Compound; Space group; Theory; Remark; Energy of mixing from GaAl4As4Sb and InAl4As4Sb in the Imm2 structure [meV/atom]
monoclinic ordered In₀.₁Ga₀.₁Al₀.₈As₀.₈Sb₀.₂; #5; HSE06; doubtful: it includes the strain energy of another functional's geometry; 0.698